We ran r2SCAN on W4MoCAs4 in P3m1 (-1.5% biaxial strain in the (11-20) plane) and found that its relative change in the (112̄0) interplanar spacing is 1.361 %. When GaAl3O6 in R3 (+0.75% biaxial strain in the (11-20) plane) is calculated with PBEsol, the relative change in the (112̄0) interplanar spacing is -0.477 %. When PdCoOS in R3m (+1% biaxial strain in the (11-20) plane) is calculated with PBEsol, the relative change in the (112̄0) interplanar spacing is -1.049 %. We ran PBEsol on MgZnTe2 in P3m1 (+1.5% biaxial strain in the (11-20) plane) and found that its relative change in the (112̄0) interplanar spacing is -1.282 %.